Calculated properties

HSE06 on r2SCAN geometries gives an In atom (neighbours O at 2.07, 2.07, 2.08 and 2.10 Å; nearest metal Zn at 3.09 Å; 2.3 Å from the defect) at an O vacancy holding one H (charge 0; as H on metal; the missing O was bonded to 3 In and 1 Ga; nearest metals In at 1.9 Å, Zn at 2.1 Å, In at 2.3 Å, Ga at 3.0 Å and Ga at 3.5 Å) in amorphous InGaZnO4 of low density (5.53 g/cm³) (remark: a learned potential made the glass; this form is never the stable one in HSE06) a s-projected atomic spin population (PAW sphere) of 0.016 electrons, an atomic p spin population (PAW sphere) of 0.005 electrons and a d-orbital spin population in the atom's PAW sphere of 0.002 electrons.